Formula  Symmetry  Functional  Result
LaPtInGa₂  P4/nmm  r2SCAN meta-GGA  formation energy -0.88 eV per atom
Cs₅PtO₂Se  P4/mmm  r2SCAN+rVV10 shifted to the HSE06 gap  refractive index at 589 nm (across c) 1.95; refractive index at 589 nm (along c) 2.10
Ca2Au9Zn3  C222  r2SCAN meta-GGA  states at Fermi level with spin-orbit coupling 0.29 per eV per atom
AgSbF₆ (silver hexafluoroantimonate)  R3̄  r2SCAN shifted to the HSE06 gap  refractive index at long wavelengths 1.49; electronic permittivity 2.22; refractive index at 589 nm 1.51; birefringence at long wavelengths 0.014; birefringence at 589 nm 0.017; Abbe number 43
Rb6BrF5  C2/m  r2SCAN+rVV10  nearest neighbours (Rb–F) 2.65 Å; nearest neighbours (Rb–Br) 3.19 Å
KYP₂S₆  P1̄  r2SCAN meta-GGA  bulk over shear modulus 2.07; longitudinal sound speed 3.95 km/s; transverse sound speed 2.14 km/s; mean sound speed 2.39 km/s; Debye temperature 247 K; minimum lattice thermal conductivity 0.55 W/(m K)
TeSe₂  P1  r2SCAN+rVV10  hole mass (at 19° from [011]) 0.14 m_e; hole mass (at 12° from [1−11]) 0.57 m_e; hole mass (at 13° from a) 0.94 m_e
Ba₄NpS₆  R3̄c  HSE06 hybrid DFT  theoretical band gap 2.62 eV
K₃SbTe₃  P2₁3  r2SCAN+rVV10  energy above hull 0.0 meV/atom; cohesive energy 2.80 eV/atom; density 3.78 g/cm³; formation energy with spin-orbit coupling -0.927 eV/atom
Nd3Zn11  Immm  r2SCAN meta-GGA  mean Bader charge (Nd) 1.41 e; mean Bader charge (Zn) -0.38 e
YbSi₃  I4/mmm  r2SCAN meta-GGA  interband ε2 (3 eV) 22; interband ε2 (5 eV) 9.3
La₂NiIr₃Ga₄  P4̄m2  r2SCAN meta-GGA  states at Fermi level with spin-orbit coupling 0.58 per eV per atom